Calculations on CoScCrO4 [Imma] (start: r²SCAN) with spin-polarised G0W0@r²SCAN yield a margin from the conduction edge up to the lowest empty d level by G0W0 from r2SCAN of 0.00 eV.